Computed values

Nb3In (Pm-3n), Ta substituting for Nb, 1 in 24 by r2SCAN+SOC => substitution energy 0.1 eV
monoclinic Cd₃S₂Te₂Zn (Pm, #6), As(S) (next to 4 Cd), site fraction 1/8 by r2SCAN+D4+SOC (remark: doubtful: it includes the strain energy of another functional's geometry) => substitution energy 2.2 eV
tetragonal Cr₃Mo₄ (I4/mmm, #139), Fe(Cr) (8-fold site), site fraction 1/15 by rMS-RPBEl (remark: doubtful: it includes the strain energy of another functional's geometry) => substitution energy 0.3 eV
cubic MnTa₃ (Pm3̄n, #223), W(Ta), site fraction 1/24 by DFT-PBEsol => substitution energy -0.1 eV
orthorhombic silver zinc iodide (Pmn2₁, #31), Fe(Zn), site fraction 1/4 by DFT-r2SCAN => substitution energy 1.1 eV
tetragonal InSb₃Sn₂ (I4/mmm, #139), S(Sb) (next to 1 In and 5 Sn), site fraction 1/15 by DFT-PBEsol => substitution energy -0.6 eV
trigonal Ge₅SiSn₆ (P3m1, #156), Al(Ge) (site 2 of 5), site fraction 1/15 by DFT (LDA) (remark: doubtful: it includes the strain energy of another functional's geometry) => substitution energy -0.3 eV
monoclinic CdCu₂S₃SeSi (Cm, #8), As(S) (site 1 of 2), site fraction 1/12 by r2SCAN+D3(BJ)-ATM+SOC => substitution energy 1.9 eV
orthorhombic CaCuLaPd (Amm2, #38), Y(La), site fraction 1/6 by r2SCAN+SOC (remark: doubtful: it includes the strain energy of another functional's geometry) => substitution energy -0.1 eV
Au12CuIn3 (P4/mmm), Ga substituting for In (site 1 of 2), 1 in 6 by DFT-r2SCAN => substitution energy 0.4 eV
β-LiPb (Pm-3m), Ag substituting for Pb, 1 in 16 by AM05 (remark: doubtful: it includes the strain energy of another functional's geometry) => substitution energy 0.3 eV
AlCTi₂ MAX phase, Cd(Ti), site fraction 1/16 by BEEF-vdW => substitution energy 3.8 eV